First-principles data

Calculations on magnesium silicide (space group Fm-3m) with DFT-HSE06 yield a static dielectric constant κ of 20.4. In experiments on Mg2Si (Fm-3m), the static permittivity is 20. Calculations on Tl4Sn3Se5 (space group P1) with r²SCAN+rVV10 yield an E<sub>form</sub> of -0.42 eV atom⁻¹.